Calculated properties

Within ωB97X-D3(BJ), the proton-transfer transition state of the gas-phase ligand exchange AlCl3 + CH3C(O)OH → Al(CH3C(O)O)Cl2 + HCl (singlet-state reaction) is found to have an absolute frequency of the imaginary mode of 162 cm⁻¹ and a sum of Hirshfeld charges on the atoms of the first reactant of 0.05 e.
Within HSE06 on r2SCAN geometries, an In atom (with a share of the trapped electrons; neighbours O at 2.14, 2.20, 2.21, 2.24 and 2.65 Å; nearest metal In at 2.67 Å; 5.9 Å from the defect) at interstitial H (charge -1; as a hydroxyl; nearest metals Ga at 2.4 Å, Zn at 2.4 Å, In at 2.5 Å, In at 2.8 Å and Ga at 3.3 Å) in amorphous InGaZnO4 (cooled at 3 K/ps) (remark: such values missed their lab check, which had only other elements; a learned potential made the glass; it may ionize in a larger cell; metals trap two of the electrons, and in HSE06 such forms are almost never as stable as charge +1; includes a lasting rearrangement of the glass; the sign means little, as η is near 1) is found to have a ¹¹⁵In C_Q of -177 MHz and a quadrupolar asymmetry parameter η$_{Q}$ of 0.83.
Fe$_{3}$(CO)$_{9}$S$_{2}$(s) (molecular solid, P-1, 2 f.u. per primitive cell) was studied in r2SCAN+rVV10//rev-vdW-DF2 (remark: the same calculation in rev-vdW-DF2 missed its lab check on differences between like compounds; melting and decomposition are ignored; a very soft mode may overstate the entropy and pressure), where its log₁₀[p$_{vap}$(0 °C)/Pa] equals -4.4, its log₁₀[p$_{vap}$(25 °C)/Pa] equals -2.5, its log₁₀[p$_{vap}$(50 °C)/Pa] equals -0.9, its log₁₀[p$_{vap}$(100 °C)/Pa] equals 1.7 and its sublimation temperature at 1 Torr vapor pressure equals 382 K.
plasma-free ALD of Pt metal on Pt(111) by successive pulses of Pt(CH$_{2}$CHCH$_{2}$)$_{2}$, O$_{3}$ and H$_{2}$ (doses: 10 Pa for 2 s then 100 Pa for 10 s then 100 Pa for 10 s, with 5 s purges) was studied in a mean-field microkinetic model on rev-vdW-DF2 (worse than guessing on published processes) (remark: this model missed its lab check; the precursor already loosens a ligand as it lands; the model has no sink for the precursor's carbon, so any that stays limits growth; self-limited growth; growth that counts as self-limited may still rise with the dose), where its net Pt growth per cycle at 300 °C equals 8.0 atoms/nm².
Within rev-vdW-DF2, the reaction Al(CH3)3* → Al(CH3)2* + CH3* on Al-terminated RuAl(100) precovered with 1.9 chd per nm² (1.61 nm² cell, chd: 1,3-cyclohexadiene) (remark: this method puts whole depositions too far uphill; the program warned about an electronic state) is found to have an energy change of the surface reaction, each species adsorbed on its own of 0.19 eV.
Within r²SCAN, Hf at the Σ3 (112)[1-10] symmetric tilt grain boundary in fcc Rh (one solute atom per 0.71 nm²) (remark: this method missed its lab check) is found to have a minimum segregation energy over all sites, relative to a substitutional site in bulk Rh (negative if bound) of -0.21 eV.
Within r²SCAN, an O atom (bonded to 3 In; 3.54 Å from the defect) at an O vacancy holding two H (charge 0; as two H on metals; the missing O was bonded to 4 In; nearest metals In at 2.1 Å, In at 2.2 Å, In at 2.3 Å, In at 2.4 Å and Ga at 3.2 Å) in amorphous In-Ga-Zn oxide (In:Ga:Zn = 4:1:1) (remark: not checked against measurements; a learned potential made the glass; with the core hole its sign may differ) is found to have an O 1s binding energy shift in the initial-state approximation, relative to the O mean in the pristine film of -0.25 eV and a defect-induced initial-state shift in the O 1s binding energy of the same atom of 0.04 eV.
Within r2SCAN+rVV10, a 8-cation-layer (11-20) free-standing slab of La$_{2}$O$_{3}$ in the hexagonal P-3m1 phase (top and bottom surfaces each with 4 H$_{2}$O added per 41 Å², Miller indices of the 3.9 × 3.9 × 6.1 Å cell) (remark: not checked against measurements; some molecules are loosely bound and turn easily; sensitive to the arrangement of H) is found to have a (d_7,8 − d$_{bulk}$)/d$_{bulk}$ for cation planes numbered from the face with higher E$_{vac}$ of 3.8 %.
Within harmonic transition-state theory on optB88-vdW//rev-vdW-DF2, the reaction NbCp2* + H* → Nb(Cp)* + CpH* on Si-terminated NbSi2(10-12) (remark: the same calculation in rev-vdW-DF2 missed its lab check on barriers; an adsorbate's ring lies on the surface, and has nearly left its metal; a lower path, on which other bonds change too, may exist; the barrier may be far too high, as the path may not begin at the reactant's lowest pose; the path's real top is probably higher; only an estimate, as no saddle converged) is found to have a log10 of the forward reaction rate per site in s⁻¹ at unit coverages and 200 °C of -2.8, a log10 of the forward reaction rate per site in s⁻¹ at unit coverages and 300 °C of 0.0 and a log10 of the forward reaction rate per site in s⁻¹ at unit coverages and 400 °C of 2.0.
Within r2SCAN+rVV10, the band of the skeletal bend at N bonded to two C and two Ru (mixed with the rock of CH3 bonded to N; symmetric Ru-N stretch of N bonded to two C and two Ru; the higher in wavenumber of 2 such; one mode per cell) at the reacting site after the step SiMe3* → SiMe2* + Me* (earlier: SiMe3(NMe2) dissociates at its bond to NMe2) on adsorbate-free Ru(0001) (simulation cell of 1.0 nm²) (remark: such values missed their lab check in r2SCAN+rVV10; the product may have lower forms) is found to have a vibrational frequency in the harmonic approximation of 519 cm⁻¹ and a harmonic wavenumber after deuteration (H → D) of 442 cm⁻¹.
an unsupported 6-cation-layer (010) slab cleaved from ferroelectric o-ZrO$_{2}$ (Pca21) (polarization along c, 2×1 in-plane cell, no adsorbates, 1 Ti-for-Zr substitutions per 54 Å² cell, dopants one cation layer below the surface) was studied in one-shot HSE06 on r2SCAN+rVV10 orbitals and geometries (remark: not checked against measurements; the k-mesh can miss a band edge), where its ionisation potential of the dopant-side surface equals 8.57 eV, its VBM depth below the far-side vacuum level equals 8.76 eV, its E$_{EA}$ at the dopant-side face equals 3.52 eV, its electron affinity of the far surface equals 3.70 eV and its theoretical VBM–CBM gap (counting any surface states) equals 5.06 eV.
A C atom (bonded to H, 2 C and Co; one of 5 alike) of intact adsorbed CoCp(CO)2 on adsorbate-free W(110) (surface coverage 0.88 nm⁻²) was studied in r2SCAN ΔSCF on r2SCAN+rVV10 geometries (remark: its lab check passed, but had no case like this; at best metastable, as a reacted form is lower), where its BE(C 1s) relative to the Fermi edge with single-line experimental calibration equals 284.54 eV.
Within r2SCAN-D4//ωB97X-D3(BJ), the RuOF$_{4}$···N$_{2}$H$_{4}$ reactant complex on the gas-phase addition pathway to Ru(NH$_{2}$NH)(OH)F$_{4}$ (multiplicity: singlet) (remark: not checked against measurements) is found to have an enthalpy relative to the separated reactants at 298 K of -131.2 kJ/mol.
Within HSE06 on r2SCAN geometries, W_Ge at the 90° Shockley partial in Ge (germanium) (Fd-3m) (Burgers vector 1/6⟨112⟩, line along ⟨110⟩, glide plane (111), core structure: glide set, with the double-period reconstruction, one defect per 16.1 Å of line) (remark: not checked against measurements; an electronic state is unsure) is found to have a most stable charge state at the dislocation core with the Fermi level at mid-gap of -1 e, a most stable charge state in the bulk with the Fermi level at mid-gap of 0.00 e, a Fermi level above the bulk VBM at which the defect at the core changes between charge states 0 and -1 of 0.13 eV, a Fermi level above the bulk VBM at which the defect at the core changes between charge states -1 and -2 of 0.44 eV and a charge transition level ε(0/-1) in the bulk, relative to the VBM of 0.74 eV.
Within r2SCAN+rVV10, an unsupported 6-cation-layer (001) slab cleaved from ferroelectric o-Hf$_{0.5}$Zr$_{0.5}$O$_{2}$ (Pca21) (polar axis c, Hf and Zr in alternate planes, 1×2 cell, with 2 × (OH⁻ added on the positive face and H⁺ added on the negative face), doped with 1 N for O and 1 F for O per 53 Å² cell, dopants in the outermost cation layer at the polarization's positive face) (remark: not checked against measurements; includes a lasting rearrangement of the host) is found to have a ΔE$_{sol}$ for host + HF + NH$_{3}$ → N-doped host + H$_{2}$O of 0.159 eV per N.
Within PBEsol, AlAs (aluminium arsenide) (F-43m) (under uniaxial tension along [221], all other stress components relaxed) is found to have a true axial stress σ$_{t}$ under 15% tensile strain of 12.7 GPa, a true axial stress σ$_{t}$ under 17.5% tensile strain of 13.7 GPa, a true axial stress σ$_{t}$ under 20% tensile strain of 14.2 GPa and a true axial stress σ$_{t}$ under 22.5% tensile strain of 13.9 GPa.